Simulation summary

r2SCAN, of the electrons alone run on lead cadmium iodide (Pb3CdI8) (R-3m) finished: double refraction = 0.271, refractive index = 2.343